Compound, Space group, Functional, Result
Ge4 In2 Sr3, No. 12, r2SCAN, 11 component of the elastic stiffness tensor in Voigt notation 66.4 GPa; 12 component of the elastic stiffness tensor in Voigt notation 43.3 GPa; 13 component of the elastic stiffness tensor in Voigt notation 23.5 GPa; 22 component of the elastic stiffness tensor in Voigt notation 101 GPa; 23 component of the elastic stiffness tensor in Voigt notation 15.7 GPa; 33 component of the elastic stiffness tensor in Voigt notation 94.4 GPa
Ba2LaO3, Immm, r2SCAN, 44 component of the elastic stiffness tensor in Voigt notation 39.3 GPa; 55 component of the elastic stiffness tensor in Voigt notation 50.6 GPa; 66 component of the elastic stiffness tensor in Voigt notation 41.4 GPa
Al3 La3 Zn8, No. 71, r2SCAN, 11 component of the elastic stiffness tensor in Voigt notation 145 GPa; 12 component of the elastic stiffness tensor in Voigt notation 59.1 GPa; 13 component of the elastic stiffness tensor in Voigt notation 28.5 GPa; 22 component of the elastic stiffness tensor in Voigt notation 95.8 GPa; 23 component of the elastic stiffness tensor in Voigt notation 60.6 GPa; 33 component of the elastic stiffness tensor in Voigt notation 121 GPa
laurionite-type barium hydroxide iodide, -, r2SCAN+rVV10, 11 component of the elastic stiffness tensor in Voigt notation 45.4 GPa; 12 component of the elastic stiffness tensor in Voigt notation 15.3 GPa; 13 component of the elastic stiffness tensor in Voigt notation 17.4 GPa; 22 component of the elastic stiffness tensor in Voigt notation 55.4 GPa; 23 component of the elastic stiffness tensor in Voigt notation 17.4 GPa; 33 component of the elastic stiffness tensor in Voigt notation 30.2 GPa